Ta3Sc on amorphous SiO2 | DFT-r2SCAN (remark: a learned potential made the glass) | effective work function 3.623 eV | work function of the parted electrode 3.133 eV | unrelaxed work of separation 3.368 J/m²